Computed values

beta-gallia, Nb at the Ga position (Nb(Ga)), defect of charge +2 on the octahedral gallium site, ignoring scattering by free electrons and holes, mean over crystal directions by PBEsol (partly with r2SCAN force constants) + T-matrix and Boltzmann transport (remark: the same calculation in r2SCAN missed its lab check on dopants that give free carriers; the defect's scattering is probably a little low) -> lattice thermal conductivity at 300 K (1e17 defects/cm³) 17.0 W/(m K), lattice thermal conductivity at 300 K (1e18 defects/cm³) 16.9 W/(m K), lattice thermal conductivity at 300 K (1e19 defects/cm³) 16.5 W/(m K), lattice thermal conductivity at 300 K (1e20 defects/cm³) 13.7 W/(m K), lattice thermal conductivity at 300 K (1e21 defects/cm³) 7.63 W/(m K)
zincite (zinc(II) oxide), Au at the Zn position (Au(Zn)), orientationally averaged, 1×10²⁰ cm⁻³ defects in the -1 charge state, Au displaced from the lattice site on relaxation, without phonon–carrier scattering by PBEsol (partly with r2SCAN force constants) + T-matrix and Boltzmann transport (remark: the same calculation in r2SCAN missed its lab check on dopants that give free carriers; the defect's scattering is probably a little low) -> lattice thermal conductivity at 300 K (free paths limited by boundaries to 20 nm) 7.83 W/(m K), lattice thermal conductivity at 300 K (free paths limited by boundaries to 100 nm) 12.4 W/(m K), lattice thermal conductivity at 300 K (free paths limited by boundaries to 1000 nm) 16.9 W/(m K)
bixbyite In2O3 (Ia-3), Li on In's site, C2-symmetric In site, charge -2, no free-carrier scattering by HSE06 (partly with r2SCAN force constants) + T-matrix and Boltzmann transport (remark: the same calculation in r2SCAN missed its lab check on dopants that give free carriers; the defect's scattering is probably a little low; the change in the bonds probably reaches beyond the atoms calculated; rough, as an atom is too loosely held to be harmonic) -> lattice thermal conductivity at 300 K (1e17 defects/cm³) 12.8 W/(m K), lattice thermal conductivity at 300 K (1e18 defects/cm³) 12.7 W/(m K), lattice thermal conductivity at 300 K (1e19 defects/cm³) 12.3 W/(m K), lattice thermal conductivity at 300 K (1e20 defects/cm³) 10.0 W/(m K), lattice thermal conductivity at 300 K (1e21 defects/cm³) 5.40 W/(m K)
C (Fd-3m), Sn on C's site, neutral by r2SCAN + T-matrix and Boltzmann transport (remark: this method missed its lab check) -> lattice thermal conductivity at 300 K (1e17 defects/cm³) 2310 W/(m K), lattice thermal conductivity at 300 K (1e18 defects/cm³) 2130 W/(m K), lattice thermal conductivity at 300 K (1e19 defects/cm³) 1430 W/(m K), lattice thermal conductivity at 300 K (1e20 defects/cm³) 456 W/(m K)